Formula, System, Functional, Remark, Formation energy at charge -1 [eV]
a-InGaZnO (In:Ga:Zn = 1:3:6) with one O atom replaced by F, "EF = EC, relative to ½F2 and ½O2, O site with neighbors Zn (1.92 Å), Zn (1.97 Å), Ga (2.03 Å) and In (2.23 Å) in the pristine host", DFT (r2SCAN), "a learned potential made the glass; not checked against measurements; one site in one model; the ion has left its site, so it's more like an interstitial near a neutral vacancy", 0.46